DFT results

Formula, Case, Functional, Remark, Result
free-standing slab model of the (101) surface of polar orthorhombic Pmn2_1 HfO2 containing 6 cation layers, "hkl for a 3.4 × 5.1 × 3.8 Å cell, adsorbate-free, P+ and P− faces assigned as cut", r2SCAN+rVV10, "not checked against measurements; the film left that phase as it relaxed, and what it became depends on the search", "surface excess energy per unit area relative to the parent crystal, averaged over both sides 1.624 J/m^2; relative energy with the bulk monoclinic (P21/c) phase set to zero 551.4 meV per cation; difference in vacuum energy level, positively poled face minus negatively poled face 0.00 eV"
vacuum-separated Hf0.5Zr0.5O2 (111) slab containing 2 cation planes and constructed from the nonpolar orthorhombic structure (space group Pbcn), "orientation given in the axes of a 4.9 × 5.7 × 5.2 Å cell, Hf planes alternating with Zr planes, both faces clean", r2SCAN on r2SCAN+rVV10 geometries, "not checked against measurements; the film left that phase as it relaxed, and what it became depends on the search", "surface excess energy per unit area relative to the parent crystal, averaged over both sides 1.290 J/m^2; relative energy with the bulk monoclinic (P21/c) phase set to zero 1081.0 meV per cation; size of the vacuum-level shift from one face to the other 0.02 eV"
a free-standing (111) film of 3 cation layers cut from non-polar orthorhombic (Pbcn) ZrO2, "indexed on a 5.0 × 5.6 × 5.2 Å cell, bare", r2SCAN on r2SCAN+rVV10 geometries, "not checked against measurements; the Pbcn crystal isn't quite a minimum; the film left that phase as it relaxed, and what it became depends on the search", "surface excess energy per unit area relative to the parent crystal, averaged over both sides 1.175 J/m^2; relative energy with the bulk monoclinic (P21/c) phase set to zero 714.9 meV per cation; size of the vacuum-level shift from one face to the other 0.00 eV"
"unsupported w-AlN(0001) film (P6_3mc, 6 cation layers)", "2×2 cell (33 Å²), adsorbed ion pairs at 4 per cell, Cl⁻ on the positive face, H⁺ on the negative face", r2SCAN on r2SCAN+rVV10 geometries, "not checked against measurements; unsure, as the film's gap is nearly or fully closed in r2SCAN+rVV10; includes the effect of the field from its faces' net charge", "surface excess energy per unit area relative to the parent crystal and gaseous HCl at 0 K, averaged over both sides 0.561 J/m^2; E_rel (refs. bulk P63mc WZ and free HCl, 0 K) 97.3 meV per cation; reaction energy relative to the bare film per pair of charges added to the surfaces, with uptake of HCl (negative if favorable) -3.401 eV"